Computed values

In the lab, SiC (3C, F-43m) shows a smallest direct gap of 5.8 eV (X5v-X1c critical point transition, assigned with band calculation, reflectivity). GW (G0W0 from PBE) gives 6H-SiC (space group P63mc) (started as P63mc (form 1)) a computed smallest direct gap of 4.059 eV.
GGA-PBEsol gives rhombohedral MgMn₄S₆ (space group R3̄, no. 148) a formation energy of -0.72 eV per atom.